Computed values

Q: What does PBEsol give for cubic barium hexafluorotitanate in No. 225?
A: The VRH Poisson's ratio is 0.345.

Q: What does HSE06 give for monoclinic BaLaS₂ in No. 12?
A: The calculated band gap is 0.00 eV.

Q: What does HISS give for Ba2SrSc in P4mm?
A: The DOS within ~0.2 eV of EF is 1.127 states/eV per atom and the average Fermi velocity is 2.007 10⁵ m/s.

Task: estimate the optB88-vdW result for cubic Co₂ZnSn in No. 225 (under biaxial strain of +1.6% in the (110) plane).
Answer: net magnetization 0.11 μ_B/atom

Q: What does r²SCAN give for rhombohedral MgMn₆Se₅Te₂ in No. 160 (at the lattice parameters of MgZn₆Se₅Te₂)?
A: The DOS within ~0.4 eV of EF is 0.179 states/eV per atom, the electron spin polarization in an energy window around EF is -79.79 % and the maximum spin magnetic moment on a single atom is 4.484 Bohr magnetons.

Task: estimate the PET-OMAD-S (machine-learned potential) result for monoclinic K₂CdCl₄ in No. 12.
Answer: bulk modulus B0 16 GPa

Q: What does r2SCAN+rVV10 give for tetragonal Mo₂CuRh in No. 139?
A: The volume per atom is 13.9 A^3/atom.

Task: estimate the HSE06+BSE result for RbLiWO4 in I-4 (-1.2% uniaxial strain along [001]).
Answer: binding energy E_bind of the lowest momentum-direct exciton 2.684 eV, lowest optically allowed excitonic transition energy 4.004 eV and 589 nm refractive index with excitonic contributions included 1.696

Q: What does PBEsol give for Cu2InGaO4 in P2/m?
A: The Debye temperature derived from elastic moduli is 397.6 K.

Task: estimate the r²SCAN result for CuIn2PSe2 in I-4m2 (at 4 GPa).
Answer: calculated lowest direct bandgap 0.308 eV

Task: estimate the r²SCAN result for orthorhombic Rb₂Cu₂SSe in No. 38 (at the lattice parameters of Cs₂Cu₂SSe) (remark: without LO-TO splitting).
Answer: maximum zone-center phonon frequency (no LO-TO splitting) 392 cm-1

Q: What does LDA give for monoclinic YAgSn₂S₄ in No. 10 (-2% uniaxial deformation along [001])?
A: The E(ε) − E(0) is 1.953 meV/atom and the uniaxial tensile stress (negative in compression) is -1.413 GPa.

Q: What does HSE06 give for tetragonal BaAl₂GaSi in No. 107?
A: The bulk modulus B0 is 59 GPa.

Task: estimate the r2SCAN50+SOC result for monoclinic AgHTe in No. 11 (remark: doubtful: it relaxed to a cell whose proportions differ from the given one's by over 8%).
Answer: volume per atom 23.6 A^3/atom

Q: What does PBEsol give for rhombohedral RaSnF₆ in No. 148 (pressure: 6 GPa)?
A: The volume per atom is 13.7 A^3/atom.

Q: What does B3LYP+SOC give for trigonal Ga₈TeSe₇ in No. 156 (+1.5% [112̄0] uniaxial strain, lateral dimensions fixed)?
A: The calculated lowest direct bandgap is 1.359 eV.

Task: estimate the LAK result for tetragonal CaSn₂Bi in No. 123.
Answer: DOS within ~0.2 eV of EF 0.500 states/eV per atom

Task: estimate the LDA result for orthorhombic BaSrMn₂Sn₂Sb₂ in No. 38 (remark: doubtful: it includes the strain energy of another functional's geometry).
Answer: enthalpy of formation -0.17 eV/atom

Task: estimate the r²SCAN result for triclinic LaTeO₃F in No. 2 (-0.5% uniaxial deformation along [100]).
Answer: ε(0) 8.9

Q: What does PBEsol give for hexagonal NaAlAsH in No. 186 (pressure: 12 GPa)?
A: The volume per atom is 14.8 A^3/atom.

Q: What does r²SCAN give for Sr3CaS4 in P4/mmm?
A: The volume per atom is 26.6 A^3/atom.

Task: estimate the LDA result for rhombohedral ZrCdNAs in No. 166 (remark: doubtful: it includes the strain energy of another functional's geometry).
Answer: enthalpy of formation -0.86 eV/atom

Q: What does PET-OMat-S (machine-learned potential) give for Ga3AlN2P2 in R3m?
A: The enthalpy of formation is -0.31 eV/atom.

Task: estimate the SCAN0 result for monoclinic Ca₆S₅ in No. 12.
Answer: calculated band gap 1.77 eV

Task: estimate the r²SCAN result for tetragonal LaIrSn₃ in No. 107.
Answer: intrinsic resistivity at 300 K 32.1 μΩ·cm

Q: What does PBEsol give for tetragonal TaPt in No. 129?
A: The DOS within ~0.2 eV of EF is 0.466 states/eV per atom, the average Fermi velocity is 5.558 10⁵ m/s, the modulus of rigidity (Hill average) is 89.18 GPa, the isotropic Young's modulus in the Voigt–Reuss–Hill (VRH) scheme is 239.5 GPa, the intraband plasma frequency ωp (isotropic average) is 5.148 eV and the Drude plasma frequency for light polarized in the basal plane is 5.604 eV.

Task: estimate the HSE06 result for monoclinic Mg₃Nb₂O₈ in No. 12 (-1.5% uniaxial deformation along [001]).
Answer: volume per atom 11.7 A^3/atom

Q: What does r²SCAN give for ferroelectric lithium tantalate (under biaxial strain of -0.8% in the (101̄0) plane)?
A: The ε(0) is 37.1.
Measurements on unstrained LiTaO3 (R3c) find a static permittivity of 43 (300 K, at 1 MHz).

Q: What does PBEsol give for orthorhombic V₅Pt in No. 65 (remark: without LO-TO splitting)?
A: The maximum zone-center phonon frequency (no LO-TO splitting) is 296 cm-1.

Q: What does GFN1-xTB (tight binding) give for cubic Pt₇Te in No. 225 (remark: without LO-TO splitting)?
A: The maximum zone-center phonon frequency (no LO-TO splitting) is 164 cm-1.

Q: What does PBEsol give for Ruddlesden-Popper Ba₂ZrO₄ in No. 139 (pressure: 3 GPa) (remark: without LO-TO splitting)?
A: The maximum zone-center phonon frequency (no LO-TO splitting) is 546 cm-1.

Q: What does r²SCAN give for Sc2RuFe in P4/mmm (remark: doubtful)?
A: The enthalpy of formation is -0.28 eV/atom.